DFT-r2SCAN gives hexagonal Cu2HfSn [P63/mmc] a bulk modulus of 133 GPa.
DFT-r2SCAN gives Nb36N35S [P-3m1] (no spin) a volume of 10.8 Å³ per atom.
DFT-r2SCAN predicts that tetragonal CaYPt4Si4(102) [P4mm] has a surface energy of 1.34 J/m².
DFT-r2SCAN gives orthorhombic Ba3Ag4Bi4 [Immm] a bulk modulus of 44 GPa.